First-principles data

Ni4SiGe3 (Pm)
functional: DFT-PBE
formation enthalpy: -0.4 eV per atom